DFT results

[DFT-LDA] cubic Si₄C₃Ge [P4̄3m], +1% biaxial strain in the (001) plane: volume = 12.6 Å³/atom
[DFT (PBEsol)] trigonal BaLaGa₂Ge₂ [P3̄m1]: ΔEf = -0.68 eV per atom
[DFT (PBEsol)] hexagonal RhNiP [P6̄2m]: ΔEf = -0.68 eV per atom
[MACE-MPA-0+D3(BJ) (machine-learned potential)] monoclinic Sb₃PS₂Se₄ [Cm]: highest Gamma-point phonon wavenumber of the calculated cell = 365.4 cm^-1
[r2SCAN meta-GGA] ZrMo2CN2 [I4mm], on the lattice of ZrNb2CN2: mean NN distance = 2.151 Å, mean bond length between the Mo site and its 6 nearest neighbours = 2.266 Å
[HSE06 hybrid DFT] Na2InRhCl6 [R3]: calculated Eg = 2.78 eV
[DFT (PBEsol)] orthorhombic SnSiC [Imm2], on the lattice of GeSiC: DOS near EF (about ±0.2 eV) = 0.171 states/eV per atom
[HISS] orthorhombic FeAl₂ [Fmmm]: volume = 15.6 Å³/atom
[HSE06+D3(BJ)] monoclinic Se [C2/m], at 4 GPa: calculated Eg = 0.00 eV; vs experiment: Se (grey selenium) at ambient pressure: band gap 1.8 eV (300 K)
[MS-PBEl] orthorhombic Ni₅AuSn₂ [Amm2]: DOS near EF (about ±0.2 eV) = 0.586 states/eV per atom
[DFT (PBEsol)] cubic FeSi [Pm3̄m]: volume = 10.2 Å³/atom
[r2SCAN meta-GGA] Sn3SSe3Te2 [P3m1] (remark: doubtful: it includes the strain energy of another functional's geometry): ΔEf = -0.29 eV per atom